Computed values

Compound, Symmetry, Case, Method, Remark, Result
"initially bare monoclinic HfO2(-111), then modified (O replaced by 2 F: 5.3 per nm²)", -, "recoil ejection of HfF from the surface, kick along the outward normal to the group HfF as a whole, which has 3 Hf-O and 4 Hf-F bonds to the surface and whose Hf lies 1.86 Å below the highest atom, 1.31 nm² cell at 0 K, one trajectory after a recoil of 20.54 eV", r2SCAN molecular dynamics, "may be off, as the trajectory didn't conserve energy well", magnetic moment summed over the atomic spheres of the HfF at 13.13 fs 0.00 μ_B; magnetic moment summed over the atomic spheres of the HfF at 23.66 fs 0.00 μ_B; magnetic moment summed over the atomic spheres of the HfF at 37.04 fs 0.00 μ_B; magnetic moment summed over the atomic spheres of the HfF at 51.36 fs 0.00 μ_B; magnetic moment summed over the atomic spheres of the HfF at 68.49 fs 0.00 μ_B; magnetic moment summed over the atomic spheres of the HfF at 88.5 fs 0.00 μ_B
amorphous InGaZnO4 (cooled at 3 K/ps), -, "O atom (bonded to 1 In and 2 Ga; 2.58 Å from the defect) at an O vacancy holding one H (charge -1; as H on metal; the missing O was bonded to 3 In; nearest metals In at 1.9 Å, In at 1.9 Å, In at 2.0 Å, Zn at 2.9 Å and Ga at 3.5 Å)", HSE06 on r2SCAN geometries, "such values missed their lab check; a learned potential made the glass; metals trap two of the electrons, and in HSE06 such forms are almost never as stable as charge +1; includes a lasting rearrangement of the glass", NQCC C_Q for ¹⁷O 6.34 MHz
interstitial H in amorphous In-Ga-Zn oxide (In:Ga:Zn = 3:2:1), -, -, HSE06 (relaxed in HSE06), a learned potential made the glass; not checked against measurements, "σ over sites of the lowest single-hop barrier, proton hopping to another O, charge +1 0.28 eV"
quartz (silica), #154, "gallium dopant on a silicon site (Ga_Si), lowest-energy structure taken separately for each charge", DD-r2SCAN, not checked against measurements, "relaxation volume in charge state +1 with the Fermi level at the valence band maximum 6.5 Å³; V_rel (q = +1, E_F = CBM) 27.2 Å³"
β-phase Si3N4(0001) covered by 6.0 OH and 6.0 NH per nm², -, "dimethylbis(methylcyclopentadienyl)hafnium adsorbed, 1.50 nm² supercell", transition-state theory on rev-vdW-DF2//r2SCAN+rVV10, not checked against measurements; the slab has a lower form, Arrhenius activation energy of molecular desorption at 250 °C 0.53 eV; decadic logarithm of the molecular desorption rate constant in s⁻¹ at 150 °C 11.6; decadic logarithm of the molecular desorption rate constant in s⁻¹ at 250 °C 12.8
"gallium zinc oxide (amorphous, 1 Ga per 5 Zn)", -, "O atom (bonded to 1 Ga and 2 Zn; 3.83 Å from the defect) at an O vacancy (charge 0; the missing O was bonded to 4 Zn; nearest metals Zn at 1.6 Å, Zn at 1.7 Å, Zn at 1.7 Å, Zn at 1.9 Å and Zn at 3.7 Å)", LAK on r2SCAN geometries, such values missed their lab check; a learned potential made the glass, NQCC C_Q for ¹⁷O -4.02 MHz
COOH(a) → CO2(a) + H(a) on the (110) face of CsCl-prototype RuSi terminated by both Ru and Si, -, -, optB88-vdW//rev-vdW-DF2, not checked against measurements, reaction energy with each species adsorbed separately 0.10 eV
amorphous In-Ga-Zn oxide (In:Ga:Zn = 1:3:2), -, "O vacancy holding one H (charge 0; as H on metal; the missing O was bonded to 2 In and 1 Ga; nearest metals In at 1.7 Å, In at 2.0 Å, Ga at 2.2 Å, Zn at 3.4 Å and Zn at 3.5 Å)", LAK on r2SCAN geometries, not checked against measurements; a learned potential made the glass; this form is never the stable one in HSE06, "RMS field spread σ_B of the whole In, Ga and H EPR hyperfine pattern about its center of gravity 487.0 mT; square root of the second central moment of the full EPR spectrum due to In, Ga and H hyperfine interactions without the nucleus contributing most 46.9 mT; participation ratio (PR) of the spin density as a fraction of a roughly 170-atom cell 0.036"
"aqueous conversion of [InCl4(H2O)2]⁻ (distorted octahedral, singlet) to [InCl4]⁻ (tetrahedral, singlet)", -, reaction balanced with liquid water, r2SCAN-D4/SMD//B3LYP-D4 with no outer waters, not checked against measurements, standard Gibbs energy change at 25 °C -8.5 kJ/mol
C adatom on free-standing monolayer 2H-WSe2, -, -, HSE06 hybrid DFT, the same atoms are lower as another defect; not checked against measurements, formation energy when neutral (from graphite) 6.17 eV
"freestanding (0001)-oriented film of wurtzite ZnO (P63mc, 10 cation layers thick)", -, clean surface, r2SCAN+rVV10, not checked against measurements; the relaxation didn't fully converge, mean cation–O bond length for 4-coordinate O on the positively polarized surface 1.96 angstrom; mean QTAIM charge of O with 4 nearest-neighbour cations at the polarisation's positive face -1.28 e
monoclinic HfO2(010) between W(110) electrodes with 5.6 more O per nm², -, O atom (bonded to 4 Hf at 2.10 to 2.22 Å; 3.2 Å from the defect's centre; 4.3 Å into the monoclinic HfO2(010) from the electrode's outer plane) at interstitial O (1.5 Å into the monoclinic HfO2(010) from the electrode's outer plane) in a stack, r2SCAN meta-GGA, one small model of the interface, O Bader charge (ground state) -1.39 e; electron gain Δn at the core-hole site (bands within ~1 eV of E_F) 0.00
α-alumina, #167, "vacancy–silicon complex (V_O–Si_Al), charge -2, spin 1/2, about C1 symmetry, nucleus: Si with 1 O at 1.90 Å, part of the defect and with the most spin", HSE06 hybrid DFT, -, integrated spin magnetization in the atom's Voronoi volume 0.585 electrons; integrated s spin density inside the atomic PAW sphere 0.086 electrons; p contribution to the site's PAW-sphere spin magnetisation 0.225 electrons
the reactant complex of the gas-phase ligand exchange Nb(CH3)3Cl2 + BH3 → NbH(CH3)3Cl + BH2Cl, -, singlet, ωB97X-D3(BJ), -, "entropy with respect to the infinitely separated reactants (298 K, 1 bar) -168.6 J/(mol K); additional inter-reactant Nb–B bond distance 2.30 angstrom; MBO(Nb–B) for the additional bond between reactants 1 and 2 0.58; additional inter-reactant Nb–H bond distance 1.93 angstrom; MBO(Nb–H) for the additional bond between reactants 1 and 2 0.35; additional inter-reactant C–B bond distance 1.61 angstrom"
Ru, P63/mmc, "randomly placed interstitial O atoms, 3.1 per 100 lattice sites", DFT (PBEsol), -, mass density 12.4 g/cc; volume change relative to the perfect crystal with the same number of lattice sites (uncertainty at least 0.5 percentage points) 2.4 %
lone Mo adatom on a coherently strained 2 ML Mo overlayer on Ta(110), -, -, r2SCAN+rVV10, the added element's arrangement is assumed, "d_min(adatom–Mo) at the lowest-energy adsorption site 2.39 angstrom; height h at the preferred adsorption site, above the top atom of the clean surface 1.69 angstrom; Bader charge in the most favourable adsorption site -0.18 e; absolute Hirshfeld spin moment of the adatom at its most stable site 0.00 μ_B"